* monoclinic O2Ti [C2/m, #12]: r2SCAN+U bulk modulus 192 GPa; vs measured: O2Ti (tetragonal): bulk modulus = 215 GPa (single crystal, adiabatic, ultrasonic)